DFT results

Within DFT-r2SCAN, Mn3Sc3Se8 (space group R-3m) is found to have an EFG V_zz (Sc) of 1.05 ×10²¹ V/m², an EFG asymmetry (Sc) of 0.76, an absolute value of the nuclear quadrupole coupling constant of scandium of 5.60 MHz and a highest pure quadrupole resonance frequency of scandium of 1.13 MHz.
Ag6Zn12Al (space group R-3) was studied in DFT-r2SCAN, where its real part of the dielectric function at 633 nm equals -25 and its ε_2 at 633 nm equals 32.
Rb3Np2PuSe6 (space group C2/m) was studied in DFT-HSE06, where its calculated bandgap energy equals 1.70 eV.
Within DFT-r2SCAN, NaVP2S6 (space group Fdd2) is found to have an EFG V_zz (Na) of -0.30 ×10²¹ V/m², an EFG asymmetry (Na) of 0.24, an absolute value of the nuclear quadrupole coupling constant of sodium of 0.762 MHz, a highest pure quadrupole resonance frequency of sodium of 0.385 MHz, an EFG V_zz (V) of 6.39 ×10²¹ V/m² and an EFG asymmetry (V) of 0.50.
Within DFT-r2SCAN, CaCoNi2Ga4 (space group R-3m) is found to have a bulk modulus B of 90 GPa.
Cu2ZnSnTe2Se2 (space group C2) was studied in r2SCAN+rVV10, where its single-crystal elastic constant C11 equals 93.6 GPa, its single-crystal elastic constant C12 equals 50.4 GPa, its single-crystal elastic constant C13 equals 38.2 GPa, its single-crystal elastic constant C22 equals 80.6 GPa, its single-crystal elastic constant C23 equals 49.9 GPa and its single-crystal elastic constant C33 equals 92.6 GPa.
Within r2SCAN+rVV10, AgTa4S8 (space group Pm) is found to have an average QTAIM atomic volume of Ag of 21.7 Å3, an average QTAIM atomic volume of Ta of 12.7 Å3 and an average QTAIM atomic volume of S of 22.7 Å3.
Within r2SCAN+U, LaMnO4 (space group P21/c) is found to have a minimum Mn–O interatomic distance of 1.68 angstrom and a minimum La–O interatomic distance of 2.50 angstrom.
Cs2ThI4Br2 (space group C2/m) was studied in r2SCAN+rVV10, where its Bader partial charge averaged over Cs sites equals 0.85 e, its Bader partial charge averaged over Th sites equals 2.31 e, its Bader partial charge averaged over I sites equals -0.66 e and its Bader partial charge averaged over Br sites equals -0.69 e.
PaOBr (space group R-3m) was studied in r2SCAN+rVV10 shifted to the HSE06 gap, where its calculated offset of the absorption onset above the band gap equals 0.00 eV, its lowest photon energy with direct absorption coefficient α_dir ≥ 10 μm⁻¹ equals 1.09 eV, its optical absorption coefficient for vertical transitions at a wavelength of 589 nm equals 40 per μm and its photovoltaic efficiency limit of a 0.5 μm film from direct optical transitions equals 32.0 %.
Within DFT-HSE06, K3NpO4(OH)2·2H2O (space group P21/c) is found to have a calculated minimum direct energy gap of 3.71 eV, a calculated E_g (with SOC) of 3.32 eV and a calculated smallest same-k valence-to-conduction gap with SOC of 3.32 eV.
Within DFT-r2SCAN, the 99Ru Mössbauer spectrum of Ti4Ru3Al (space group Pmmm) is found to have an average isomer shift relative to Ru metal of 0.05 mm/s.